Mo (110), bare, reaction Si(OH)(OtBu)3 → Si(OtBu)3* + OH* (Si(OH)(OtBu)3 = tris(tert-butoxy)(hydroxy)silane) at a full inhibitor layer of (dimethylamino)trimethylsilane (bound by SiMe3(NMe2) → SiC5H14N* + ½ H2; 2.0 per nm²), less one molecule per cell,, cell footprint 1.54 nm², gas pressure set to 10 Pa
functional: transition-state theory on r2SCAN+rVV10
remark: not checked against measurements; from a constrained structure, not a true saddle; the product can fall back, so it assumes a further step that takes 1 s; with estimated vibrations
log10 of the net rate per site in s⁻¹, ignoring competing reactions (150 °C): -0.1
log10 of the net rate per site in s⁻¹, ignoring competing reactions (250 °C): -3.0
log10 of the net rate per site in s⁻¹, ignoring competing reactions (350 °C): -5.2

methylated amorphous SiO2 (a model of SiOCH), with 2.8 Si-CH3 and 1.4 OH per nm², carrying the product of O-H* + CoCp2 → O-Co(C5H5)* + CpH, reaction Co(C5H5)* + H2 → CoH(C5H5)* + H* (with that H on an atom that held the fragment), 1.45 nm² cell
functional: r2SCAN+rVV10
remark: one patch of a glass that a learned potential made; the precursor's own reaction is doubtful; the slab may have a lower form
Bader charge of the reacting O atom at the transition state: -1.44 e
Bader charge of the reacting Co atom at the transition state: 0.81 e

clean distorted cubic-phase TaN(100), reaction Ta(NMe2)5 → Ta(NMe2)4* + NMe2* (Ta(NMe2)5 = pentakis(dimethylamido)tantalum), 1.54 nm² periodic slab model
functional: r2SCAN+rVV10
remark: this method missed its lab check on barriers; a higher saddle may lie on the way; a structure isn't fully relaxed; the adsorbed molecule has a nearly broken bond; the ideal slab's distortion is peculiar to this cell; the saddle covers only part of the step; the saddle may be that of another motion
activation barrier (from the adsorbed state): 0.15 eV

amorphous Ta2O5 with 4.7 OH per nm², carrying the product of O-H* + Ru(acac)3 → O-Ru(acac)2* + Hacac, reaction Ru(acac)2* + H2 → RuH(acac)* + Hacac, 1.27 nm² cell, gas at 10 Pa
functional: transition-state theory on HSE06-D3(BJ)//r2SCAN+rVV10
remark: not checked against measurements; a higher saddle may lie on the way; an unconfirmed saddle; from a constrained structure, not a true saddle; one patch of a glass that a learned potential made; the slab has a lower form
Arrhenius activation energy of the reaction from the adsorbed state (250 °C): 1.36 eV
log10 of the rate constant of the reaction from the adsorbed state in s⁻¹ (250 °C): -0.4
log10 of the reverse rate constant in s⁻¹ (250 °C): 12.1

TiN (100), bare, reaction Ru(tmm)(CO)3 → Ru(tmm)(CO)2* + CO* (Ru(tmm)(CO)3 = tricarbonyl(trimethylenemethane)ruthenium) at a full inhibitor layer of dichlorodimethylsilane (bound by SiMe2Cl2 → SiC2H6Cl* + Cl*; 1.7 per nm²), cell footprint 1.78 nm², gas pressure set to 10 Pa
functional: transition-state theory on rev-vdW-DF2//r2SCAN+rVV10
remark: not checked against measurements; a higher saddle may lie on the way; its electronic state is in doubt; no saddle was found; the product can fall back, so it assumes a further step that takes 1 s; the products lie above the transition state; with estimated vibrations
log10 of the net rate per site in s⁻¹, ignoring competing reactions (150 °C): -13.9
log10 of the net rate per site in s⁻¹, ignoring competing reactions (250 °C): -13.9
log10 of the net rate per site in s⁻¹, ignoring competing reactions (350 °C): -13.8

Si(100)-(2×1):Cl with one Cl per dimer atom, tricarbonyl(trimethylenemethane)ruthenium adsorbed, cell footprint 1.18 nm², gas pressure set to 10 Pa
functional: transition-state theory on HSE06-D3(BJ)//r2SCAN+rVV10
remark: not checked against measurements
log10 of the equilibrium fractional coverage by the intact molecule, ignoring reactions (250 °C): -9.8

amorphous HfO$_2$ surface with an OH density of 6.7 nm⁻², reaction O-H* + Hf(NMe2)4 → O-Hf(NMe2)3* + HNMe2 (Hf(NMe2)4 = tetrakis(dimethylamido)hafnium) at a full inhibitor layer of HCOOH (bound by HCOOH + OH* → CHO2* + H2O; 6.7 per nm²), less one molecule per cell,, cell footprint 1.19 nm², gas pressure set to 10 Pa
functional: transition-state theory on ωB97M-V//r2SCAN+rVV10
remark: not checked against measurements; a lower path may exist; an unconfirmed saddle; one patch of a glass that a learned potential made; other bonds change too; the inhibitors move aside, over an unknown barrier; with estimated vibrations
Arrhenius activation energy of the reaction from the adsorbed state (250 °C): 0.17 eV
log10 of the rate constant of the reaction from the adsorbed state in s⁻¹ (250 °C): 11.5
log10 of the reverse rate constant in s⁻¹ (250 °C): 9.3
log10 of the reaction probability per collision (250 °C): -0.4

hydroxylated rutile SnO$_2$(110) carrying 4.7 terminal OH per nm² and 4.7 bridging OH per nm², MoCl5 adsorbed on a full inhibitor layer of (dimethylamino)trimethylsilane (bound by SiMe3(NMe2) + H* → SiC3H9* + C2H7N; 2.3 per nm²), less one molecule per cell,, 1.29 nm² periodic slab model
functional: r2SCAN+rVV10
remark: sensitive to the slab's thickness
shortest distance from the molecule's Cl to the surface's H: 2.28 Å
shortest distance from the molecule's Mo to the surface's O: 2.08 Å
height of the precursor's Mo above the undisturbed layer's top heavy atom: -0.3 Å
net Bader charge of the adsorbed molecule: -0.19 e